DFT results

Crystal & Symmetry & Case & Method & Remark & Result \\
\hline
tetragonal Mg$_{2}$Y$_{3}$Sc & P4/mmm, #123 & (1 0 1) surface, t$_{film}$ = 7.0 Å & LDA & - & density of states within about 0.2 eV of the Fermi level 1.556 states/eV per atom \\
tetragonal KTlTe$_{2}$ & I4/mcm, #140 & Pb$_{Tl}$ center, 1 out of 8 & LDA & doubtful: it includes the strain energy of another functional's geometry & substitution energy -0.12 eV \\
monoclinic Sc$_{5}$SeS$_{5}$ & C2/m, #12 & - & LDA & doubtful: it includes the strain energy of another functional's geometry & formation energy -2.13 eV/atom \\
ReB2-type RuB$_{2}$ & - & (10$\bar{1}$0) surface, t$_{film}$ = 7.5 Å & WC & - & work function 4.96 eV \\
trigonal BaMgAsH & P3m1, #156 & (11$\bar{2}$0) surface, t$_{film}$ = 9.0 Å & HISS & - & calculated smallest direct gap 2.791 eV \\
BeGeAs2 & I-42d & - & r2SCAN & - & volume 19.8 Å³/atom \\
MgSc2Co & P4/mmm & - & WC & - & density of states within about 0.2 eV of the Fermi level 0.720 states/eV per atom; spin polarisation near the Fermi level 1.29 %; largest spin moment on one atom 0.586 μB \\
Ga3NAsSb & Cm & (010) surface, 5.7 Å film & r2SCAN+SOC & - & ionization energy 5.19 eV \\
rhombohedral Sc$_{8}$Bi$_{3}$AsTe$_{4}$ & R$\bar{3}$m, #166 & neutral Bi$_{Te}$ center (site 1 of 2), 32-atom host supercell & r2SCAN+SOC & - & density of states within about 0.4 eV of the Fermi level 0.522 states/eV per atom \\
Tl2HgGeTe4 & I-42m & (100) surface, 4.2 Å film & HSE06 & - & electron affinity 4.25 eV \\
monoclinic Tl$_{5}$F$_{3}$Br$_{2}$ & C2/m, #12 & (0 1 0) surface, t$_{film}$ = 6.4 Å & PBEsol & - & mean distance to the nearest neighbour 2.600 Å; distance between the film's outermost nuclei 4.934 Å; shortest distance between two atoms 2.395 Å \\
Li2PbSnS2Se2 & C2 & N substituting for S, 1 in 8 & optB88-vdW & - & calculated widest gap near the Fermi level 1.676 eV; calculated gap between filled and empty levels 0.000 eV \\
H-phase Ti$_{2}$AlC & - & Cr$_{Ti}$ center, 1 out of 16 & SevenNet-l3i5 (machine-learned potential) & - & substitution energy 1.14 eV \\
tetragonal Ru$_{2}$AuAl$_{3}$ & P4/mmm, #123 & (1 1 0) surface, t$_{film}$ = 6.5 Å & MS0 & doubtful & density of states within about 0.2 eV of the Fermi level 0.444 states/eV per atom \\
C40 VSi$_{2}$ & - & (11$\bar{2}$0) surface, t$_{film}$ = 7.5 Å & r2SCAN+D3(BJ) & - & density of states within about 0.2 eV of the Fermi level 0.612 states/eV per atom \\
KCd2Zn2As3 & R-3m & (11-20) surface, 10.5 Å film & HSE06 & - & calculated band gap 0.86 eV \\
tetragonal Cu$_{2}$CdGeS$_{4}$ & I$\bar{4}$2m, #121 & neutral Cu$_{Cd}$ center, pure-element reservoirs, 32-atom supercell & MS0 & doubtful: it includes the strain energy of another functional's geometry & formation energy 0.94 eV \\
rhombohedral V$_{2}$Ti$_{2}$MoC$_{5}$ & R3m, #160 & neutral v$_{C}$ center (site 2 of 5), 40-atom host supercell & r2SCAN & - & mean outward shift of the defect site's first shell of neighbours 0.096 Å; largest shift of a host atom 0.130 Å \\
hexagonal TiZn$_{3}$ & P6$_{3}$/mmc, #194 & (0001) surface, t$_{film}$ = 8.5 Å & r2SCAN & - & mean distance to the nearest neighbour 2.625 Å; distance between the film's outermost nuclei 6.529 Å; shortest distance between two atoms 2.595 Å \\
face-centered cubic Pt & - & Mo$_{Pt}$ center, 1 out of 27 & r2SCAN+SOC & doubtful & substitution energy -1.47 eV \\
monoclinic Hf$_{6}$ZrN$_{7}$ & C2/m, #12 & - & r2SCAN & - & lattice constant a 5.550 Å; lattice constant b 3.204 Å; lattice constant c 18.45 Å \\
tetragonal Cu$_{2}$CrSnS$_{4}$ & P$\bar{4}$2m, #111 & - & r2SCAN & - & density of states within about 0.4 eV of the Fermi level 0.330 states/eV per atom; spin polarisation near the Fermi level 91.92 %; largest spin moment on one atom 3.699 μB \\
tetragonal PtAu$_{2}$Zn & P4mm, #99 & Ni$_{Zn}$ center, 1 out of 8 & r2SCAN & - & density of states within about 0.4 eV of the Fermi level 0.337 states/eV per atom \\
Ba2In7Al & P-4m2 & neutral H interstitial, 40-atom cell, from the pure elements & r2SCAN+D3(BJ) & - & formation energy 0.28 eV \\
Mn2CoNi5 & P4/mmm & neutral Mn vacancy (next to 4 Co and 8 Ni), 32-atom cell & PBEsol & - & density of states within about 0.4 eV of the Fermi level 1.322 states/eV per atom; spin polarisation near the Fermi level 4.22 %; net spin moment of the cell 35.32 μB; largest spin moment on one atom 3.054 μB \\
triclinic ordered CoSbTe$_{0.75}$S$_{0.25}$ & P1, #1 & - & OFR2 & doubtful: the average over energy may be far from the value at the Fermi level itself, and can even change the other way & density of states within about 0.4 eV of the Fermi level 0.311 states/eV per atom \\
B4CO4 & I-4 & (110) surface, 12.1 Å film & HSE06 & - & surface energy 1.16 J/m2 \\
Cu2Al3 & P-3m1 & Ga substituting for Cu, 1 in 12 & r2SCAN+SOC & - & density of states within about 0.4 eV of the Fermi level 0.264 states/eV per atom \\
tetragonal NpFe$_{4}$Al$_{8}$ & I4/mmm, #139 & - & LDA & - & density of states within about 0.4 eV of the Fermi level 1.120 states/eV per atom; spin polarisation near the Fermi level 33.48 %; largest spin moment on one atom 3.251 μB \\
MgO2 & Pa-3 & Ru substituting for Mg, 1 in 8 & HSE06 & doubtful: it includes the strain energy of another functional's geometry & substitution energy 4.21 eV \\
β-HgS & F-43m & P substituting for S, 1 in 16 & r2SCAN & - & substitution energy 1.37 eV \\
Ag3Cu2 & P4/mmm & (101) surface, 11.1 Å film & PBEsol & - & density of states within about 0.2 eV of the Fermi level 0.291 states/eV per atom \\